DFT results

With r²SCAN+U+rVV10, we obtain for Mn$_{2}$Si$_{4}$O$_{11}$ (space group P$\bar{1}$) a rigidity modulus of 29 GPa and an elastic modulus (E) of 76 GPa.

Calculations on Na3AlO2 (space group P-3m1) with DFT-r2SCAN yield a theoretical density of 2.39 g cm⁻³, a cohesive energy of 3.77 eV/atom and a DOS at the Fermi level of 0.111 per eV per atom.

With DFT-r2SCAN, we obtain for LiPrO$_{2}$ (space group P2$_{1}$/c) a bulk modulus B of 113 GPa.

Calculations on La$_{2}$BN$_{3}$ (space group C2/m) with DFT-PBEsol yield an E$_{f}$ of -1.27 eV/atom.

Calculations on Al6AsP5 (space group P31m) with r²SCAN+rVV10 yield a cell volume per atom of 20.8 A^3/atom.

Calculations on W3TeS5 (space group R3m) with DFT-r2SCAN yield a cell volume per atom of 20.2 A^3/atom.

With the study of a defect (r²SCAN+rVV10, against HSE06's band edges, with one trapped carrier's self-interaction removed), we obtain for Li at the Zn position (LiZn) in ZnBe$_{3}$Se$_{4}$ (space group I$\bar{4}$2m) a defect formation energy (DFE) with E$_{F}$ at the center of the band gap, under defect-favoring growth conditions of -0.31 eV.

Calculations on Na$_{2}$Mn$_{13}$Ge$_{3}$ (space group I4/mmm) with DFT-r2SCAN yield an average surface energy of the equilibrium crystal shape of 0.57 J/m^2, an area fraction of the dominant facet family in the Wulff shape of 68 %, a Wulff shape flatness of 4.22, an elongation of the Wulff shape of 1, a Wulff shape sphericity Ψ of 0.67 and a ΔE$_{f}$ (5 nm particle) of 0.024 eV/atom.

With DFT-r2SCAN, we obtain for Sm2MgPdO6 (space group P21/c) an E$_{f}$ of -2.71 eV/atom.

Calculations on MgCl$_{2}$·2H$_{2}$O(20$\bar{1}$) surface (space group C2/m) with r²SCAN+rVV10 yield a surface energy per unit area of 0.24 J/m^2.

Calculations on PbZn$_{2}$O$_{4}$ (space group R$\bar{3}$) with DFT-r2SCAN yield a net spin moment of 0.00 Bohr magnetons per atom.

Calculations on Hf$_{3}$IrPtCuInSnSb (space group P3m1) with DFT-r2SCAN yield a theoretical density of 12.01 g cm⁻³, an energy above the convex hull of competing phases of 24 meV atom⁻¹ and a cohesive energy of 5.66 eV/atom.